Computed values

formula, space group, method, remark, magnetic moment [μ_B/atom]
TlMgF3, Pm-3m, r²SCAN+rVV10, -, 0.00
cesium sodium bismuth chloride, I4/m, r²SCAN+rVV10, -, 0.00
Cs2PdS2, Immm, r²SCAN+rVV10, -, 0.00
Li₂LaSbTe₄, C2, r2SCAN, -, 0.00
RbTl₂F₃, I4/mmm, r²SCAN+rVV10, -, 0.00
CsAlMo2O8, P-3m1, HSE06, -, 0.00
Sm₂CdGe₂, P4/mbm, r2SCAN, 4f moments left out, 0.00
CsMo₄S₈, P1̄, r²SCAN+rVV10, -, 0.00
MgAl₃Te₄I, R3m, r²SCAN+rVV10, -, 0.00
Sr₂PbSi₂, Cmmm, r2SCAN, -, 0.00
Li₁₁Cd₇Sn₂As₈, P4̄m2, r²SCAN+rVV10, -, 0.00
ullmannite-type NiSbSe, -, r²SCAN+rVV10, -, 0.00
CsIClF, P4mm, r2SCAN, -, 0.00
RaAu, Fm3̄m, r2SCAN, -, 0.00
Sr₃Nb₆Si₄O₂₆, Pmn2₁, r2SCAN, -, 0.00
NaH₂S(SeH), Pmc2₁, rev-vdW-DF2, -, 0.00